Calculated properties

We ran HSE06 on a Cu dopant on a Ga site in GaN (gallium(III) nitride) (charge +1, spin 3/2, about C3v symmetry, nucleus: Ga with 4 N at 1.93 to 1.98 Å, 3.2 Å from the atom with the most spin, mean of 3 alike) (remark: the isotropic part lacks core polarization) and found that its isotropic ⁶⁹Ga hyperfine coupling a is -21.1 MHz and its axial ⁶⁹Ga hyperfine coupling b (A∥ = a + 2b) is 1.18 MHz. When Cr on Ga's site in β-Ga2O3 [C2/m] (charge +1, spin 1, on the Ga site with 6 O at a mean 2.00 Å, about Cs symmetry, nucleus: Ga with 6 O at 1.93 to 2.12 Å, 3.14 Å from the atom with the most spin, mean of 2 alike) is calculated with HSE06 (remark: the isotropic part lacks core polarization), the isotropic ⁶⁹Ga hyperfine coupling a is 13.1 MHz and the axial ⁶⁹Ga hyperfine coupling b (A∥ = a + 2b) is 0.93 MHz. We ran PBEsol on HSE06 geometries on a Si dopant on a Ga site paired with an interstitial F atom in InGaZnO$_{4}$ (indium gallium zinc oxide) [P2/m] (Ga and Zn ordered in rows, charge +1, spin 1/2, about C1 symmetry, nucleus: Ga with 4 O at 1.82 to 1.86 Å, 1.82 Å from the atom with the most spin) (remark: a lower, rearranged state exists; the isotropic part lacks core polarization) and found that its isotropic ⁶⁹Ga hyperfine coupling a is -60.0 MHz and its axial ⁶⁹Ga hyperfine coupling b (A∥ = a + 2b) is -1.14 MHz. When an interstitial H atom in GaAs (gallium(III) arsenide) (charge 0, spin 1/2, about C3v symmetry, nucleus: Ga with 4 As at 2.43 to 2.46 Å, 6.8 Å from the atom with the most spin, mean of 3 alike) is calculated with r²SCAN on HSE06 geometries (remark: this charge is never the stable one; the isotropic part lacks core polarization; in a test radical the isotropic part was over 25% off the all-electron value), the isotropic ⁶⁹Ga hyperfine coupling a is 69.6 MHz and the axial ⁶⁹Ga hyperfine coupling b (A∥ = a + 2b) is 2.12 MHz. When B on a lattice site paired with Ga on a lattice site in Si (elemental silicon) (charge -1, spin 1/2, about C3v symmetry, nucleus: Ga with 1 B at 2.32 Å and 3 Si at 2.42 to 2.43 Å, part of the defect, 2.32 Å from the atom with the most spin) is calculated with DD-PBE0 on HSE06 geometries (remark: probably depends on the cell's size; the isotropic part lacks core polarization), the isotropic ⁶⁹Ga hyperfine coupling a is 3.29 MHz and the axial ⁶⁹Ga hyperfine coupling b (A∥ = a + 2b) is 34.6 MHz. We ran HSE06 on a vacancy of Ga in zinc-blende GaP [F-43m] (charge -2, spin 1/2, about C3v symmetry, nucleus: Ga with 4 P at 2.32 to 2.39 Å, 4.48 Å from the atom with the most spin, mean of 6 alike) (remark: the isotropic part lacks core polarization) and found that its isotropic ⁶⁹Ga hyperfine coupling a is -8.49 MHz and its axial ⁶⁹Ga hyperfine coupling b (A∥ = a + 2b) is -0.26 MHz.